Simulation summary

crystal; space group; system; method; mean electron effective mass [electron masses]
C6H9N3S2; P21; at 1 GPa; PBEsol+D3(BJ); 1.93
ordered Mg0.5Zn0.5PbS2; I-4; -; DFT (PBEsol); 0.48